Computed values

LiBeB5As in Cmce by r²SCAN+rVV10 → energy of formation -0.26 eV/atom
TiNbN2 in R-3m by r2SCAN meta-GGA → energy of formation -1.54 eV/atom
NaSc2Ti6Mo2N11 in R-3m, No. 166 by r2SCAN meta-GGA → energy of formation -1.56 eV/atom
aluminum molybdenum nitride (Al3Mo8N16) in P6_3/mmc, No. 194 by r2SCAN meta-GGA → energy of formation -0.69 eV/atom
thallium calcium uranium oxide (Tl4CaU3O12) in Im-3m, No. 229 by r2SCAN meta-GGA → energy of formation -2.63 eV/atom
ordered K0.5Li0.5YGeS3 in R-3, No. 148 by r²SCAN+rVV10 → energy of formation -1.42 eV/atom
Ba4Sr4Bi3SbTe2 in C2, No. 5 by r²SCAN+rVV10 → energy of formation -1.46 eV/atom
Cs2ZrSnTe4 in Pbcm by r²SCAN+rVV10 → energy of formation -1.02 eV/atom
K2VO(P2O7) in P4bm, No. 100 by r²SCAN+U → energy of formation -2.57 eV/atom
barium iridium oxide (BaIrO4) in P-1, No. 2 by r2SCAN meta-GGA → energy of formation -1.58 eV/atom
magnesium titanium nitride (MgTiN2) in Pmc2_1, No. 26 by r2SCAN meta-GGA → energy of formation -1.52 eV/atom
Cr7Nb5O24 in Cmm2 by r2SCAN meta-GGA → energy of formation -2.61 eV/atom